{"compound": "δ-AuSn", "space_group": "P63/mmc", "method": "DFT-PBEsol", "remark": "without LO-TO splitting", "maximum zone-center phonon frequency (no LO-TO splitting) [cm-1]": 163}